Computed values

At the r2SCAN meta-GGA level, Hf3TiN2 [Amm2] shows a mass per unit volume of 11.59 g/cm³, a formation energy with respect to competing phases of 35 meV/atom, a cohesive energy of the solid of 6.91 eV per atom and a density of states at the Fermi energy of 0.42 per eV per atom. According to r2SCAN+rVV10, tantalum monosulfide [R-3m, No. 166] has a mean atomic volume of 19.0 Å3/atom.